Simulation summary

Within PET-OMat-S (machine-learned potential), Ga₄Ni₃Sr₃ in R3m, no. 160 (remark: without LO-TO splitting) is found to have a maximum zone-center phonon frequency (no LO-TO splitting) of 269 cm^-1.
Within MS1, the (001) surface plane of Au₉Mg₂ in C2/m, no. 12 (18.7-Å-thick slab) (remark: doubtful: it includes the strain energy of another functional's geometry) is found to have a specific surface energy of 1.2 J m⁻².
Within r2SCAN, In substituting for Bi in YAuBi2 in P4/mmm (1 in 16) is found to have an average nearest-neighbor distance at the 12-coordinate dopant site of 3.249 Å.
Within HISS, BiScO₄ in P2/c, no. 13 is found to have a calculated smallest direct gap of 3.645 eV.
Within TM, lead replacing aluminum in Al₂AuCa in Cmcm, no. 63 (1 in every 16 substituted) is found to have a density of electronic states g(E) within roughly 0.4 eV on either side of the Fermi level of 0.302 states/eV per atom.
Within PBEsol, Ir substituting for Si in alpha-cristobalite SiO2 in P41212 (1 in 8) is found to have a calculated energy gap between occupied and unoccupied states of 0.688 eV.
Within PBEsol, tungsten replacing manganese in Co₂MnGe in Fm-3m, no. 225 (1 in every 8 substituted) is found to have a lattice constant a of 5.687 Å, an average nearest-neighbor distance at the 8-coordinate dopant site of 2.457 Å and a relative change in mean atomic volume of 1.832 %.
Cesium replacing barium in Sn₃Zn₆Ba₂ in P31m, no. 157 (1 in every 6 substituted) was studied in r2SCAN+SOC (remark: doubtful: it includes the strain energy of another functional's geometry), where its ΔE_sub equals 1.9 eV.
Oxygen replacing nitrogen in AlY₂MgN in P4/mmm, no. 123 (1 in every 8 substituted) was studied in HSE06, where its density of electronic states g(E) within roughly 0.4 eV on either side of the Fermi level equals 0.208 states/eV per atom.
Nickel replacing indium in φ-In₂Ag (1 in every 16 substituted) was studied in PBEsol, where its ΔE_sub equals 0.8 eV.
Within HSE12s, the (110) surface plane of Ga₂PdMn in P4/mmm, no. 123 (7.9-Å-thick slab) (remark: doubtful: it includes the strain energy of another functional's geometry) is found to have a specific surface energy of 0.8 J m⁻².
Cu₂La₂SrBaS₆ in Amm2, no. 38 was studied in WC (remark: doubtful: it includes the strain energy of another functional's geometry), where its ΔH_mix relative to BaLaCuS₃ (Cmcm) and SrLaCuS₃ (Cmcm) equals 3.556 meV atom⁻¹.
Within HSEsol, the (110) surface of BeCN2 in I-42d (13.6 Å film) is found to have a calculated VBM–CBM gap of 5.7 eV.
Within HSE06, the neutral hydrogen interstitial in HgCd₇Se₇Te in Cm, no. 8 (32-site supercell) is found to have a calculated max. energy gap near EF of 0.823 eV and a calculated energy gap between occupied and unoccupied states of 0.000 eV.
Within HSE03, the (010) surface plane of NiPt₂Ru₃ in Cm, no. 8 (5.4-Å-thick slab) (remark: doubtful: it includes the strain energy of another functional's geometry) is found to have a specific surface energy of 2.3 J m⁻².
Co3Se4O10Cl2 in C2/m was studied in PBE0, where its calculated max. energy gap near EF equals 4.971 eV, its calculated energy gap between occupied and unoccupied states equals 4.971 eV and its maximum site-projected spin moment equals 2.698 μ_B.
Phosphorus replacing oxygen (4-fold site) in NbTlBa₂O₆ in C2/m, no. 12 (1 in every 24 substituted) was studied in r2SCAN, where its M_tot per cell equals 1 μ_B and its maximum site-projected spin moment equals 0.476 μ_B.
Within r2SCAN+D4, the (001) surface of Sr3SiO in Pnma (7.0 Å film) is found to have a specific surface energy of 0.7 J m⁻².
Within LDA, the (001) surface plane of tin dioxide (SnO₂) in Fd-3m, no. 227 (6.7-Å-thick slab) is found to have a specific surface energy of 1.1 J m⁻².
Within PBEsol, La₆SbBi₃As₂ in C2, no. 5 is found to have a crystal density of 7.349 g cm⁻³, a mean nearest-neighbour distance of 3.140 Å, a lattice constant a of 7.825 Å, a cell parameter along the b axis of 13.60 Å, a length of lattice vector c of 7.824 Å and an angle between the a and c axes of the conventional cell of 110.0 degrees.
The (010) surface plane of In₂ScN₃ in Immm, no. 71 (11.6-Å-thick slab) was studied in HSEsol, where its calculated smallest direct gap equals 1.594 eV.
Within PBEsol, the (001) surface of In2BiTe in Cmcm (6.1 Å film) is found to have a workfunction of 4.5 eV.
Within r2SCAN+rVV10, chlorine replacing selenium (site 1 of 2) in MoNb₂Se₂Te₄ in P3m1, no. 156 (1 in every 8 substituted) is found to have a lattice constant a of 3.546 Å, a length of lattice vector c of 21.26 Å, an average nearest-neighbor distance at the 3-coordinate dopant site of 2.566 Å and a relative change in mean atomic volume of 0.105 %.
Within PBEsol, ZnZr₂N in R-3m, no. 166 (remark: without LO-TO splitting) is found to have a maximum zone-center phonon frequency (no LO-TO splitting) of 525 cm^-1.
Cu₂Au₃Zr₃ in P-62m, no. 189 was studied in PBEsol, where its atomic volume equals 18 A^3/atom.
La2Al2SiGeO10 in C2 was studied in SevenNet-l3i5+D3(BJ) (machine-learned potential), where its atomic volume equals 12 A^3/atom.
Manganese replacing iridium in Cu3Au-type Ir₃Ti (1 in every 24 substituted) was studied in HSE06, where its ΔE_sub equals 0.7 eV.
Within r2SCAN, Pt substituting for Si in FeSi2 in P4/mmm (6.25% Pt) is found to have a lattice constant a of 2.680 Å, a length of lattice vector c of 5.194 Å, an average nearest-neighbor distance at the 5-coordinate dopant site of 2.514 Å and a relative change in mean atomic volume of 1.690 %.
Within PBEsol+SOC, Ti₂TaO₆ in P-31m, no. 162 is found to have a density of electronic states g(E) within roughly 0.2 eV on either side of the Fermi level of 0.614 states/eV per atom, a maximum site-projected spin moment of 0.227 μ_B and a max. abs. orbital moment on a single atom of 0.019 μ_B.
Within rVV10, MoF5 in C2/c is found to have a maximum site-projected spin moment of 0.578 μ_B.
Within MACE-MPA-0 (machine-learned potential), the (0001) surface plane of D019 InNi₃ (10.4-Å-thick slab) is found to have a specific surface energy of 1.5 J m⁻².
Tl₄C₂SeS₅ in C2, no. 5 was studied in LAK (remark: doubtful: it includes the strain energy of another functional's geometry), where its ΔH_mix relative to Tl₂CS₃ (C2/c) and Tl₂CSe₃ (C2/c) equals -1.362 meV atom⁻¹.